Computed values

Crystal & Case & Method & Remark & Largest change in C-O bond length on adsorption [Å] \\
\hline
hexafluoroacetylacetone (enol) adsorbed on bare AlN(10-10) & adsorbed as the whole molecule, 1.08 per square nanometre & r2SCAN+rVV10 & at best metastable, as a reacted form is lower in r2SCAN+rVV10 & 0.104 \\